ordered Sn$_{0.125}$Ge$_{0.75}$Si$_{0.125}$ in R3, rhombohedral, neutral Ge-on-Sn antisite defect, vs. pure elements, 32 atoms/cell / optB88-vdW / defect formation energy: 0.0 eV
Ag3 Al4 Au1 Sr2 in P$\bar{4}$m2, tetragonal, neutral Al-on-Ag antisite defect (5-fold site), vs. pure elements, 30 atoms/cell / GGA-PBEsol / defect formation energy: 0.0 eV
Br2 Cl4 Cs2 Te1 in I4/mmm, tetragonal, neutral Br-on-Cl antisite defect, vs. pure elements, 36 atoms/cell / r²SCAN / defect formation energy: 0.3 eV
As4 Ga6 N1 Sb1 in Cm, monoclinic, neutral vacancy on the As sublattice (site 4 of 4), vs. pure elements, 36 atoms/cell / PET-OMat-S (machine-learned potential) / defect formation energy: 2.2 eV
As1 H1 Sr1 in P2$_1$/m, monoclinic, neutral vacancy on the As sublattice, vs. pure elements, 48 atoms/cell / mBEEF (remark: doubtful: it includes the strain energy of another functional's geometry) / defect formation energy: 2.1 eV
Cs1 F1 H2 Na2 in Immm, orthorhombic, neutral vacancy on the F sublattice, vs. pure elements, 30 atoms/cell / r2SCAN+D4 / defect formation energy: 6.4 eV
Hf3 Ru4 Ta1 in P4/mmm, tetragonal, neutral vacancy on the Ta sublattice, vs. pure elements, 32 atoms/cell / GGA-PBEsol (remark: doubtful) / defect formation energy: 2.0 eV
ZrSn2Se6 in P-3m1, neutral Se interstitial, 36-atom cell, from the pure elements / rVV10 / defect formation energy: 1.4 eV
Mg2 O1 S1 in Pmmn, orthorhombic, neutral Mg interstitial, vs. pure elements, 32 atoms/cell / DFT-LDA (remark: doubtful: it includes the strain energy of another functional's geometry) / defect formation energy: 5.3 eV
La1 Mn2 O7 Sr2 in I4mm, tetragonal, neutral vacancy on the O sublattice (site 4 of 5), vs. pure elements, 48 atoms/cell / GGA-PBEsol / defect formation energy: 3.8 eV
Ca1 P4 Ru6 in P$\bar{6}$m2, hexagonal, neutral vacancy on the P sublattice (6-fold site), vs. pure elements, 33 atoms/cell / r²SCAN / defect formation energy: 4.7 eV
Sr3Ga8 in P-1, neutral Sr vacancy (14-fold site), 44-atom cell, Ga-rich / PET-OMat-S (machine-learned potential) / defect formation energy: 1.0 eV